1. amorphous In-Zn oxide (In:Zn = 5:1), Zn atom (bonded to 4 O; 3.39 Å from the defect) at an O vacancy holding one H (charge +1; as H on metal; the missing O was bonded to 3 In; nearest metals In at 1.9 Å, In at 2.0 Å, In at 2.1 Å, Zn at 3.5 Å and In at 3.5 Å): LAK on r2SCAN geometries (remark: such values missed their lab check; a learned potential made the glass) ⁶⁷Zn C_Q -24.2 MHz
2. aqueous conversion of [Ce(C6H6NO6)(H2O)5] (distorted capped square antiprismatic, doublet, ligand bound by 1 amine N and 3 carboxyl O) to [Ce(C6H6NO6)(H2O)4] (dodecahedral, doublet, ligand bound by 1 amine N and 3 carboxyl O), balanced by liquid water; ligand, in any protonation state: nitrilotriacetate: ωB97M-V/SMD//B3LYP-D4 with no outer waters (remark: not checked against measurements) standard ΔG at 25 °C 0.5 kJ mol⁻¹
3. pristine NiSi(010) in the Pnma setting with b as the smallest lattice parameter, C atom (bonded to 2 H, N and C; C-N 1.47 Å, C-C 1.52 Å; one of 2 alike) of intact adsorbed SiH2(NEt2)2, adsorbate coverage of 0.44 per nm²: PBEsol ΔSCF on r2SCAN+rVV10 geometries (remark: not checked against measurements; the thin slab distorts; the surface is metastable, as it has a lower form; a charge-transfer final state, so the main line may lie higher) core-level C 1s binding-energy shift (relative to C bonded to 2 H, N and C in gaseous SiH2(NEt2)2, after adding the adsorbate-free surface's work function) -0.29 eV
4. N on O's site with added F near the interface of amorphous HfO2 on amorphous In2O3, 5.5 Å into the amorphous In2O3 from interface 1: HISS (remark: one site in one model; shallow levels aren't counted; includes a wider rearrangement of the stack; its depth differs with its charge) stable charge state at the VBM of amorphous In2O3 6 e, stable charge state with the Fermi level at the conduction band minimum of a-In2O3 4 e
5. 4H-SiC, defect pair of phosphorus on the carbon site and magnesium on the silicon site, on the quasi-cubic site of C and the quasi-cubic site of Si, net spin 2 μB at charge +1 and 1 μB at charge 0: r2SCAN (remark: the spin is unsure; such energies were too low in their lab check) vertical emission energy for radiative capture of an electron by the defect in charge state +1 2.21 eV, Franck-Condon photoionization energy for hole release from charge +1 0.40 eV
6. monoclinic HfO2, defect pair of the hydrogen interstitial and tantalum on the hafnium site, overall spin moment 1 μB when the defect charge is -1, 2 μB when it is -2, metastable arrangement when it is -1: r2SCAN (remark: the pair isn't bound at some charges; from an extrapolated curve; such barriers missed their lab check, and real ones can be far lower) classical electron-capture energy barrier from the crossing of the configuration-coordinate curves, initial charge -1 0.12 eV, Marcus barrier for electron capture in charge state -1 0.12 eV
7. orthorhombic Si2CN4 (No. 41), zinc on the silicon site: r2SCAN with HSE06 band edges (remark: a further charge may be stable) highest stable charge state 0.00 e, lowest stable charge state q -2 e
8. CCH2CCHCHCC* dissociation into CCHCHCC* and CH2C* on Ir(100): rev-vdW-DF2 (remark: not checked against measurements) reaction energy at infinite separation of the adsorbed species 0.28 eV
9. product complex of the gas-phase ligand exchange MoO2I2 + Al(N(CH3)2)3 → MoO2(N(CH3)2)I + Al(N(CH3)2)2I, spin-zero state: ωB97X-D3(BJ) ΔS(298 K, 1 bar) relative to separated reactants -203.0 J/(mol K), length of the additional Mo-N bond between the two reactants 2.22 Å, Mayer bond order of the additional Mo–N bond between the two reactants 0.57, length of the additional O-Al bond between the two reactants 1.80 Å, Mayer bond order of the additional O–Al bond between the two reactants 0.78, net charge of the first reactant fragment from Hirshfeld population analysis -0.19 e
10. bare NiAl(110), ordered monolayer of the phosphonic acid C8H19O3P (R-PO(OH)2 → RPO3H* + ½ H2, R = octyl): optB88-vdW on rev-vdW-DF2 geometries (remark: this kind of calculation missed its lab check) packing density with the lower energy per molecule (3.46 vs. 4.33) 4.33 molecules/nm²
11. reaction Ru(hfac)2(CO)2(g) + 11 Zn(C2H5)2(g) → Ru(s) + 11 Zn(g) + 25 C2H4(g) + 6 CO(g) + 12 HF(g), hfac: hexafluoroacetylacetonate: rev-vdW-DF2 (remark: this method missed its lab check, putting depositions too far uphill) E_elec(products) − E_elec(reactants) 23.21 eV, Gibbs free energy of reaction at 200 °C and 1 bar partial pressure of each gas -6.79 eV, Gibbs free energy of reaction at 300 °C and 1 bar partial pressure of each gas -12.57 eV, Gibbs free energy of reaction at 400 °C and 1 bar partial pressure of each gas -18.30 eV
12. Ge-site-doped SiGe (F-43m) with 3.7×10²⁰ O atoms per cm³ (1.56% of that sublattice), ordered alloy, periodic array of neutral dopants, at the undoped r2SCAN lattice, site symmetry mm2, no spin-orbit coupling: TASK on r2SCAN geometries (remark: not checked against measurements; other states lie between the host-like edges) theoretical doped-minus-undoped band gap difference using the host-like band edges 0.017 eV